First-principles data

Calculations on Tl3PaV2Se6 [C2/m, No. 12] with r²SCAN+rVV10 shifted to the HSE06 gap yield a RI at 589 nm (close to the ab-plane normal) of 3.32, a refractive index at 589 nm for light polarized at 3° to a of 3.71 and a n_b(589 nm) of 3.80.